- Sc2AlGaO6 in R3: DFT (PBE) formation energy per atom -2.93 eV/atom